DFT results

compound  space group  case  functional  remark  result
Ni4AgCuSn2  R-3m  -  LDA  -  density of states within about 0.4 eV of the Fermi level 0.515 states/eV per atom
Al2 Ga1 P3  Imm2  (100) surface plane, d_slab = 3.9 Å  WC  doubtful: it includes the strain energy of another functional's geometry  surface energy 0.78 J/m²
Al3 In2 Mg3 O12 Sc1  Cm  -  SevenNet-0 (machine-learned potential)  -  energy of formation -2.66 eV per atom
TiSSe  -  neutral Ti vacancy in a sheet, 36-atom cell, from the pure elements  PET-OMat-S (machine-learned potential)  -  defect formation energy 5.66 eV